Calculated properties

We ran GGA-PBEsol on ilmenite-type zinc metasilicate (+1% biaxial strain parallel to (10$\bar{1}$0)) (remark: doubtful) and found that its directional harmonic mean hole mass ⟨1/m$_{h}$*⟩⁻¹ is 1.886 mₑ.
When LaInSeTe [R3m, no. 160] is calculated with PET-OMat-S (machine-learned potential), the G$_{H}$ is 15.12 GPa, the modulus of elasticity (Hill average) is 37.67 GPa, the stiffness matrix element C11 is 49.13 GPa, the stiffness matrix element C12 is 13.55 GPa, the stiffness matrix element C13 is 15.79 GPa and the stiffness matrix element C33 is 35.22 GPa.
We ran GGA-PBEsol on Sr$_{2}$PtNiO$_{6}$ [R$\bar{3}$, no. 148] (-0.5% biaxial strain parallel to (11$\bar{2}$0)) and found that its mean density of states in a window of roughly ±0.2 eV centred on E$_{F}$ is 0.560 states/eV per atom, its E$_{strain}$ is 0.432 meV atom⁻¹ and its avg. in-plane stress (+ = tension) is -1.073 GPa.
When Pb$_{5}$S$_{2}$Se$_{2}$Te [C2/m, no. 12] is calculated with r²SCAN, the enthalpy of formation is -0.63 eV per atom.
We ran BEEF-vdW on CuSnSb2 [I-42d] and found that its enthalpy of formation is 0.07 eV per atom.
When Ba6NiMn [P-31c] is calculated with PET-OMat-S (machine-learned potential) (remark: not the ground state), the wavenumber of the lowest-lying optical phonon at the Brillouin zone centre (negative if imaginary) is 29.89 cm^-1.
When WV3S4Se2Te2 [P3m1] is calculated with r2SCAN+D3(BJ), the volume is 20.1 Å^3/atom.
When HfGeSi$_{2}$O$_{8}$ [P3, no. 143] (-0.8% biaxial strain parallel to (0001)) is calculated with r²SCAN, the volume is 18.3 Å^3/atom.
When Ba3Sc2ZrO9 [P-3m1] is calculated with MACE-MPA-0 (machine-learned potential), the G$_{H}$ is 54.26 GPa, the modulus of elasticity (Hill average) is 141.8 GPa, the stiffness matrix element C11 is 191.2 GPa, the stiffness matrix element C12 is 82.81 GPa, the stiffness matrix element C13 is 92.92 GPa and the stiffness matrix element C33 is 179.4 GPa.
When Ti$_{3}$TaMn$_{4}$ [Fmmm, no. 69] is calculated with HISS, the calculated E$_{g}$ is 0.00 eV.
When NaMg5 [P6/mmm] is calculated with GGA-PBEsol, the volume is 26.6 Å^3/atom.
We ran HSE06+D3(BJ) on NbOBrI$_{2}$ [C2/m, no. 12] (+1% biaxial strain parallel to (010)) and found that its calculated minimum direct band gap is 1.440 eV.
When CaLaZn [I4mm, no. 107] is calculated with r2SCAN+rVV10, the mean density of states in a window of roughly ±0.2 eV centred on E$_{F}$ is 0.854 states/eV per atom and the mean Fermi velocity ⟨v$_{F}$⟩ is 2.844 10⁵ m/s.
We ran optB88-vdW on NiAlF$_{6}$ [R$\bar{3}$, no. 148] and found that its net magnetization is 0.13 Bohr magnetons per atom.
When AgSnTlS$_{3}$ [Cmcm, no. 63] (-1.6% biaxial strain parallel to (001)) is calculated with WC, the calculated E$_{g}$ is 0.35 eV.
When Ti$_{3}$Mn$_{5}$Co$_{3}$Zn [P3m1, no. 156] is calculated with SevenNet-l3i5 (machine-learned potential), the enthalpy of formation is -0.29 eV per atom.